DFT results

Task: estimate the r²SCAN+D3(BJ) result for C5H4N2O2 [#11] (at 4 GPa).
Answer: longest center-to-vertex distance in the C coordination polyhedron 1.492 angstrom and ΔV/V0 -14.15 %

Task: estimate the r²SCAN result for IrCo7 [#123].
Answer: density of states within about 0.2 eV of the Fermi energy 0.904 states/eV per atom, electron spin polarization in an energy window around EF -71.30 % and maximum atom-resolved spin moment 1.969 μ_B

Task: estimate the PET-OMat-S (machine-learned potential) result for ZnSc2 [#139].
Answer: ΔHf -0.23 eV per atom

Q: What does r²SCAN give for hexagonal-diamond Ge [P63/mmc]?
A: The polycrystalline shear modulus in the Voigt-Reuss-Hill approximation is 54.27 GPa, the E_Hill is 130.1 GPa, the elastic stiffness coefficient c11 is 152.3 GPa, the elastic stiffness coefficient c12 is 37.23 GPa, the elastic stiffness coefficient c13 is 23.12 GPa and the elastic stiffness coefficient c33 is 175.8 GPa.
In experiments on Ge (Fd-3m), the shear modulus is 53.82 GPa (298 K, quasi-isotropic) and the Young's modulus is 131.7 GPa (298 K).

Q: What does SevenNet-l3i5 (machine-learned potential) give for Zn3S2Se [#186]?
A: The V/N is 21.4 Å^3/atom.

Q: What does GGA-PBEsol give for Sc9Al3N2 [P-3m1] (at 8 GPa) (remark: doubtful: the average over energy may be far from the value at the Fermi level itself, and can even change the other way)?
A: The density of states within about 0.4 eV of the Fermi energy is 0.700 states/eV per atom.

Task: estimate the MACE-MPA-0 (machine-learned potential) result for antiperovskite Cu4N.
Answer: polycrystalline shear modulus in the Voigt-Reuss-Hill approximation 46.10 GPa, E_Hill 124.9 GPa, elastic stiffness coefficient c11 246.2 GPa, elastic stiffness coefficient c12 91.48 GPa, elastic stiffness coefficient c44 32.16 GPa and Poisson's ratio νH in the Hill approximation 0.354

Q: What does r²SCAN+D3(BJ) give for C4H6N2O4 [#2] (at 3 GPa)?
A: The longest center-to-vertex distance in the C coordination polyhedron is 1.526 angstrom and the ΔV/V0 is -11.08 %.

Task: estimate the GGA-PBEsol result for LuLa2Mg3N3O3 [#12].
Answer: calculated band gap 0.83 eV

Task: estimate the HSE result for Si3C4 [#12] (+1.5% [100]/[010] shear strain).
Answer: ⟨dNN⟩ 1.701 angstrom, shortest center-to-vertex distance in the C coordination polyhedron 1.562 angstrom and longest center-to-vertex distance in the C coordination polyhedron 1.921 angstrom

Q: What does r²SCAN give for GdLa6Se8 [#225] (remark: without LO-TO splitting)?
A: The highest phonon wavenumber at q = 0 (without LO–TO splitting) is 181 1/cm.

Task: estimate the WC result for CoMn5 [#38] (remark: doubtful: it includes the strain energy of another functional's geometry).
Answer: ΔHf -0.04 eV per atom

Task: estimate the r²SCAN+D3(BJ) result for C8H7SbTe2 [#4] (-0.5% isotropic strain within the (001) plane).
Answer: energy difference ΔE with respect to the unstrained lattice 0.112 meV/atom and average in-plane normal stress (+ tensile, − compressive) -0.235 GPa

Q: What does HSE give for Zn2Ni4Y3 [#12]?
A: The ΔHf is -0.33 eV per atom.

Q: What does GGA-PBEsol give for MnAuIn [I4mm]?
A: The density of states within about 0.2 eV of the Fermi energy is 0.594 states/eV per atom, the mean Fermi speed is 4.676 10⁵ m/s, the electron spin polarization in an energy window around EF is -43.17 %, the polycrystalline shear modulus in the Voigt-Reuss-Hill approximation is 29.23 GPa, the E_Hill is 79.31 GPa and the elastic stiffness coefficient c11 is 114.7 GPa.

Q: What does HSE give for reidite (ZrSiO4) [I41/a] (+1.5% biaxial strain in the (110) plane, other dimensions held) (remark: doubtful)?
A: The CBM effective mass is 3.74 m0.